Calculated properties

CmS2 [P2_1/m, No. 11] | hybrid DFT (HSE06) | calculated electronic band gap 0.00 eV
CdSr2GeN [P2_1/m, No. 11], -1% biaxial strain in the (001) plane | vdW-DF2 | calculated electronic band gap 0.00 eV